Y3Ru4Si4 in I4/mmm by r²SCAN → E_form -0.92 eV per atom